Simulation summary

When the reaction O-H* + Ru(EtCp)(dmpd) → O-Ru(EtCp)* + Hdmpd (Ru(EtCp)(dmpd) = (2,4-dimethylpentadienyl)(ethylcyclopentadienyl)ruthenium) at a full inhibitor layer of acetic acid (bound by AcOH + OH* → C2H3O2* + H2O; 3.4 per nm²), less one molecule per cell, on a-SiO2 with a surface OH coverage of 4.1 per nm² (1.45 nm² surface unit cell, gas-phase pressure of 10 Pa) is calculated with transition-state theory on r²SCAN+rVV10 (remark: not checked against measurements; one patch of a glass that a learned potential made; the slab has a lower form; with estimated vibrations), the log10 of the net rate per site in s⁻¹, ignoring competing reactions (150 °C) is -9.3, the log10 of the net rate per site in s⁻¹, ignoring competing reactions (250 °C) is -7.8 and the log10 of the net rate per site in s⁻¹, ignoring competing reactions (350 °C) is -6.8.